First-principles data

Compound, Space group, System, Functional, Result
monoclinic tungsten vanadium oxide (WV3O8), "C2/m, no. 12", -, HSE, magnetic moment 0.42 μ_B/atom
rhombohedral ordered Ge0.25Si0.75, "R3m, no. 160", +2.4% biaxial strain in the (0001) plane, Tersoff (force field), cell volume per atom 21.4 Å³/atom
tetragonal ordered Hg0.5Zn0.5Al3, "P4/mmm, no. 123", +2.4% biaxial strain in the (110) plane, PET-OMat-S (machine-learned potential), energy relative to the unstrained structure 2.944 meV per atom; mean in-plane stress σ_∥ (positive = tensile) 1.181 GPa
hexagonal lead mercury selenide (PbHgSe2), "P-6m2, no. 187", -, r2SCAN+rVV10, mass density 6.632 g cm⁻³; average distance from each atom to its closest neighbor 2.696 Å; unit-cell edge length a 4.286 Å; mean Hg-site bond distance (CN = 3) 2.554 Å